We ran HSE06@PBE on tetragonal ordered W₀.₅Mo₀.₅O₃ (space group P4/nmm, #129) (under biaxial strain of +1% in the (110) plane, other dimensions fixed) and found that its calculated E_gap is 1.39 eV.

We ran HSE06@PBE on trigonal ordered GaAs₀.₈₇₅P₀.₁₂₅ (space group P3m1, #156) (biaxial ε_∥ = -2.4%, (0001) plane) and found that its calculated E_gap is 1.48 eV.

We ran GW (G0W0@PBE) on trigonal MgZn₂S₃ (space group P3m1, #156) and found that its calculated E_gap is 3.77 eV.

We ran DFT (PBE) on orthorhombic Pt₃Ge₂ (space group Cmcm, #63) ([010] axis strained uniaxially by -1.2%) and found that its calculated E_gap is 0.00 eV.